DFT results

PBE0 predicts that Ba2TlSbO6 (space group P4/mmm) (P4/mmm order with 33% unlike pairs) (remark: doubtful: it includes the strain energy of another functional's geometry) has an E − E(Fm-3m ordering) of 71.55 meV per atom.